PET-OMat-S (machine-learned potential) run on Sc2TiZn6 (P6/mmm) (remark: without LO-TO splitting) finished: highest zone-center phonon = 239 cm-1
PET-MAD-S 1.6 (machine-learned potential) run on AuAg4 (I4/m) (remark: without LO-TO splitting) finished: highest zone-center phonon = 139 cm-1
PET-OMAD-S (machine-learned potential) run on InPdPtZr (F-43m) (remark: without LO-TO splitting) finished: highest zone-center phonon = 165 cm-1
rVV10 run on Li2TeI6 (R-3) (remark: without LO-TO splitting) finished: highest zone-center phonon = 221 cm-1
DFT (PBEsol) run on Rh2LaSi2N (I4/mmm) (remark: without LO-TO splitting) finished: highest zone-center phonon = 981 cm-1
PET-OMAD-S (machine-learned potential) run on RbSiH3 (P21/m) (remark: without LO-TO splitting) finished: highest zone-center phonon = 1855 cm-1
DFT (PBEsol) run on Mo5V4 (C2/m) (remark: without LO-TO splitting) finished: highest zone-center phonon = 294 cm-1
PET-OMat-S (machine-learned potential) run on FeLaCN (P4/nmm) (remark: without LO-TO splitting) finished: highest zone-center phonon = 807 cm-1
PET-OMat-S (machine-learned potential) run on Co2RhFe (I-4m2) (remark: without LO-TO splitting) finished: highest zone-center phonon = 245 cm-1
PET-OMat-S (machine-learned potential) run on Bi2AuRb2Cs3 (R-3m) (remark: without LO-TO splitting) finished: highest zone-center phonon = 122 cm-1
SevenNet-0 (machine-learned potential) run on PbCdOCl2 (P21/c) (remark: without LO-TO splitting) finished: highest zone-center phonon = 465 cm-1
rVV10 run on ZrS2I2 (P-1) (remark: without LO-TO splitting) finished: highest zone-center phonon = 509 cm-1
DFT (PBEsol) run on Co2CdF6 (P-31m) (remark: without LO-TO splitting) finished: highest zone-center phonon = 464 cm-1
PET-OMat-S (machine-learned potential) run on Zn2SnCdTe4 (C2/m) (remark: without LO-TO splitting) finished: highest zone-center phonon = 139 cm-1
DFT (PBEsol) run on MnNi5Zn6 (Immm) (remark: without LO-TO splitting) finished: highest zone-center phonon = 270 cm-1
PET-MAD-S 1.6 (machine-learned potential) run on PtLa2Ba (R-3m) (remark: without LO-TO splitting) finished: highest zone-center phonon = 118 cm-1